When B on Ga's site next to interstitial Ga in wurtzite GaN (P63mc) (charge 0, spin 1/2, about Cs symmetry, nucleus: Ga with 4 N at 1.97 to 2.01 Å, 2.5 Å from the atom with the most spin) is calculated with HSE (remark: the isotropic part lacks core polarization), the gallium-69 hyperfine parameter along the principal axis of weakest coupling is 22.4 MHz, the intermediate-magnitude principal value of the ⁶⁹Ga hyperfine tensor is 22.9 MHz and the gallium-69 hyperfine parameter along the principal axis of strongest coupling is 36.5 MHz. When Cd on Ga's site next to a vacancy of P in zinc-blende GaP (F-43m) (charge +1, spin 1/2, about Cs symmetry, nucleus: Ga with 3 P at 2.31 to 2.32 Å, 4.3 Å from the atom with the most spin) is calculated with HSE (remark: this charge is never the stable one; the isotropic part lacks core polarization), the gallium-69 hyperfine parameter along the principal axis of weakest coupling is 7.40 MHz, the intermediate-magnitude principal value of the ⁶⁹Ga hyperfine tensor is 7.52 MHz and the gallium-69 hyperfine parameter along the principal axis of strongest coupling is 79.9 MHz. When selenium incorporated on the arsenic sublattice adjacent to a vacancy on the gallium sublattice in gallium arsenide (GaAs) (charge 0, spin 1, about Cs symmetry, nucleus: Ga with 4 As at 2.46 to 2.48 Å, 4.52 Å from the atom with the most spin, mean of 2 alike) is calculated with HSE (remark: the ground state is unsure; the isotropic part lacks core polarization), the gallium-69 hyperfine parameter along the principal axis of weakest coupling is 12.4 MHz, the intermediate-magnitude principal value of the ⁶⁹Ga hyperfine tensor is 13.3 MHz and the gallium-69 hyperfine parameter along the principal axis of strongest coupling is 27.1 MHz. We ran HSE on potassium incorporated on the gallium sublattice in beta-gallium oxide (#12) (charge -1, spin 1/2, on the Ga site with 6 O at a mean 2.00 Å, about C1 symmetry, nucleus: Ga with 6 O at 1.93 to 2.08 Å, 3.26 Å from the atom with the most spin) (remark: this charge is never the stable one; the isotropic part lacks core polarization) and found that its gallium-69 hyperfine parameter along the principal axis of weakest coupling is -11.3 MHz, its intermediate-magnitude principal value of the ⁶⁹Ga hyperfine tensor is -12.4 MHz and its gallium-69 hyperfine parameter along the principal axis of strongest coupling is -12.5 MHz.